DFT results

DD-r²SCAN predicts that a complex of nitrogen substituting for oxygen and a hydrogen interstitial (N_O–H_i) in alpha-quartz GeO2 (in its lowest form at each charge) (remark: not checked against measurements) has a charge-state transition level (+1/0) referenced to the VBM of 2.68 eV, a pressure dependence of the (+1/0) level above E_V, d(E_T − E_V)/dP of 16 meV/GPa and a pressure coefficient of E_C − ε(+1/0) of 32 meV/GPa. HSE06 gives a single aluminum atom adsorbed on a suspended SnO monolayer (remark: the defect holds the carrier little better than the perfect sheet does; the same atoms are lower as another defect; an unsure charge correction; such values missed their lab check) a charge-state transition level (−1/−2) referenced to the VBM of 4.27 eV, a charge-state transition level (−1/−2) under the CBM of -0.28 eV and a vacuum-aligned ε(-1/-2) of -1.83 eV. HSE06 gives a complex of tungsten substituting for hafnium and a hydrogen interstitial (W_Hf–H_i) in ordered Hf0.5Zr0.5O2 [Pc, no. 7] (net spin 2 μB at charge -1 and 1 μB at charge -2, in a metastable form at charge -1) a charge-state transition level (−1/−2) referenced to the VBM of 4.53 eV and a charge-state transition level (−1/−2) under the CBM of 1.09 eV. HSE06 gives a lithium interstitial (Li_i) in distorted-rutile NbO2 [I41/a, no. 88] (remark: a lower state may be missing; a less sure level; may be too deep; may be too shallow; this method missed its lab check) a charge-state transition level (+1/0) referenced to the VBM of 1.33 eV and a charge-state transition level (+1/0) under the CBM of 0.17 eV. r2SCAN gives iridium substituting for aluminum (IrAl) in w-AlN (net spin 3 μB at charge -1 and 2 μB at charge -2) (remark: this method missed its lab check) a charge-state transition level (−1/−2) referenced to the VBM of 3.68 eV and a charge-state transition level (−1/−2) under the CBM of 1.23 eV. DD-r²SCAN predicts that Hf on Al's site next to a vacancy of La in rhombohedral LaAlO3 [R-3c] (in its lowest form at each charge) (remark: not checked against measurements) has a charge-state transition level (−1/−2) referenced to the VBM of 1.17 eV. HSE06 gives a complex of hafnium substituting for aluminum and a hydrogen interstitial (Hf_Al–H_i) in alpha-Al2O3 (net spin 0 μB at charge 0 and 1 μB at charge -1) a charge-state transition level (0/−1) referenced to the VBM of 7.54 eV and a charge-state transition level (0/−1) under the CBM of 0.58 eV. r²SCAN+rVV10 with spin–orbit coupling predicts that an adatom of H on free-standing monolayer BiOCl (remark: such values missed their lab check) has a charge-state transition level (−1/−2) referenced to the VBM of 3.59 eV, a charge-state transition level (−1/−2) under the CBM of -0.75 eV and a vacuum-aligned ε(-1/-2) of -4.14 eV.